Compound	Space group	Functional	Atomic volume [Å3/atom]
C$_{12}$H$_{17}$BrO$_2$	#2	r2SCAN+rVV10	8.7
LiOsSnTa	#216	DFT (r2SCAN)	15.8
Y2PdSn4	Amm2	DFT (r2SCAN)	25.0
Rb4CaF6	R-3c	DFT (r2SCAN)	20.3